DFT results

HSE12s run on Ir₂RhAl₈ (Immm), (001) slab, 5.7 Å film (remark: doubtful: it includes the strain energy of another functional's geometry) finished: surface energy = 1.88 J/m2
DFT-LDA run on ZnV₂O₆ (C2) (remark: doubtful: it includes the strain energy of another functional's geometry) finished: formation energy per atom = -2.40 eV/atom